DFT results

Task: estimate the transition-state theory on HSE06-D3(BJ)//r²SCAN+rVV10 result for the reaction RuO4 → RuO4 (which only trades O with the surface, and is left with no bond to it) on α-cristobalite SiO2(101) with 4.9 Cl per nm² (1.63 nm² cell, gas at 10 Pa) (remark: r2SCAN+rVV10 missed its lab check on sticking probabilities; a product has no bond to the surface, and might desorb; its electronic state is in doubt; other bonds change too; with estimated vibrations).
Answer: log10 of the net rate per site in s⁻¹, ignoring competing reactions (150 °C) -30.2, log10 of the net rate per site in s⁻¹, ignoring competing reactions (250 °C) -24.4, log10 of the net rate per site in s⁻¹, ignoring competing reactions (350 °C) -20.4 and log10 of the net rate per site in s⁻¹, ignoring competing reactions (450 °C) -17.5

Task: estimate the optB88-vdW//r²SCAN+rVV10 result for RuO4 adsorbed on a full inhibitor layer of butanoic acid (bound by nPrCOOH → C4H7O2* + ½ H2; 6.3 per nm²) on clean ruthenium (0001) surface (1.57 nm² of surface per supercell) (remark: not checked against measurements; it binds more strongly between the inhibitors; the adsorbed precursor is ionized, so this holds only at about one per cell).
Answer: molecular adsorption energy (negative if bound) -0.86 eV

Task: estimate the RPBE//r²SCAN+rVV10 result for an inhibitor layer of CF3C2H4SH (bound by CF3C2H4SH → C3H4SF3* + ½ H2) on bare Cu(111) (1.48 nm² cell) (remark: r2SCAN+rVV10 missed its lab check on layers' densities and losses).
Answer: reaction energy per added molecule (from 0 to 0.7 per nm²) -0.10 eV

Q: What does transition-state theory on r²SCAN+rVV10 give for MoO2Cl2 adsorbed on a full inhibitor layer of butanethiol (bound by BuSH → C4H9S* + ½ H2; 5.0 per nm²), less one molecule per cell, on (2×1) oxygen-covered Mo(110) surface (½ ML in threefold sites) (1.82 nm² of surface per supercell) (remark: not checked against measurements; the reference layer relaxed to a lower form; with estimated vibrations)?
A: The Arrhenius activation energy of molecular desorption (400 °C) is 0.53 eV, the log10 of the prefactor of molecular desorption in s⁻¹ (400 °C) is 16.4, the log10 of the rate constant of molecular desorption in s⁻¹ (250 °C) is 11.3, the log10 of the rate constant of molecular desorption in s⁻¹ (400 °C) is 12.5 and the log10 of the rate constant of molecular desorption in s⁻¹ (550 °C) is 13.2.

Q: What does r²SCAN+rVV10 give for MoCl5 adsorbed on bare W2N(001) (tetragonal, β-Mo2N-type) (1.46 nm² of surface per supercell) (remark: the slab has a lower form)?
A: The change in the cell's dipole moment on adsorption (positive if its positive end points outward) is -0.86 e Å, the change in work function on adsorption is 1.06 eV, the zero-point correction to the adsorption energy is 0.05 eV and the harmonic entropy of adsorption (250 °C, 1 bar) is -224 J/(mol K).

Q: What does transition-state theory on rev-vdW-DF2//r²SCAN+rVV10 give for the reaction Hf(NMe2)4 → C8H23HfN4* + H* (by C-H scission; Hf(NMe2)4 = tetrakis(dimethylamido)hafnium) at a full inhibitor layer of pentanenitrile (bound by BuCN → C5H8N* + ½ H2; 2.7 per nm²), less one molecule per cell, on clean tungsten (110) surface (1.48 nm² slab cell, gas phase at 10 Pa) (remark: not checked against measurements; an unconfirmed saddle; its electronic state is in doubt; with estimated vibrations)?
A: The Arrhenius activation energy of the reaction from the adsorbed state (250 °C) is 0.35 eV and the log10 of the rate constant of the reaction from the adsorbed state in s⁻¹ (250 °C) is 5.1.

Task: estimate the r²SCAN+rVV10 result for the reaction Mo(cht)(CO)2* + H2 → Mo(cht)(CO)2(H2) (which leaves the surface) on Cu2O(100) with 5.6 bridging OH per nm² (a model of copper's native oxide), carrying the product of Mo(cht)(CO)3 → Mo(cht)(CO)2* + CO (1.43 nm² of surface per supercell) (remark: the reference surface relaxed to a lower form).
Answer: Bader charge of the reacting O atom at the transition state -1.18 e and Bader charge of the reacting Mo atom at the transition state 1.36 e

Q: What does transition-state theory on optB88-vdW//r²SCAN+rVV10 give for bis(cyclopentadienyl)ruthenium adsorbed on clean a-Al2O3 surface (1.11 nm² of surface per supercell) (remark: not checked against measurements; includes a rearrangement of the surface; one patch of a glass that a learned potential made)?
A: The Arrhenius activation energy of molecular desorption (250 °C) is 1.25 eV, the log10 of the rate constant of molecular desorption in s⁻¹ (150 °C) is 2.3, the log10 of the rate constant of molecular desorption in s⁻¹ (250 °C) is 5.2, the log10 of the rate constant of molecular desorption in s⁻¹ (350 °C) is 7.1 and the log10 of the rate constant of molecular desorption in s⁻¹ (450 °C) is 8.5.